Calculated properties

| Formula | Symmetry | Method | Remark | Mixing energy relative to KAlS<sub>2</sub> and KAlSe<sub>2</sub> in the C2 structure [meV per atom] |
|---|---|---|---|---|
| KAlSeS | C2 | DFT (r2SCAN) | doubtful: the cell and its end members may not have kept one structure | 5.476 |